Calculated properties

r²SCAN run on amorphous In-Ga-Zn-O (In:Ga:Zn = 2:1:2), Ga atom (bonded to 4 O; 2.76 Å from the defect) at interstitial H (charge +1; as a hydroxyl; nearest metals Zn at 2.4 Å, Zn at 2.4 Å, In at 2.5 Å, In at 2.6 Å and Ga at 2.7 Å) (remark: such values missed their lab check; a learned potential made the glass; the sign means little, as η is near 1) finished: NQCC C_Q for Ga-71 = -14.8 MHz, electric field gradient asymmetry parameter = 0.94
HSE06 on r2SCAN geometries run on In-Zn-O in the amorphous phase (In:Zn at. ratio 5:1), O atom (bonded to 4 In; 2.61 Å from the defect) at an O vacancy (charge +2; the missing O was bonded to 4 In; nearest metals In at 2.1 Å, In at 2.4 Å, In at 2.6 Å, In at 3.1 Å and In at 3.1 Å) (remark: such values missed their lab check; a learned potential made the glass) finished: nuclear quadrupole coupling constant C_Q of ¹⁷O = -1.02 MHz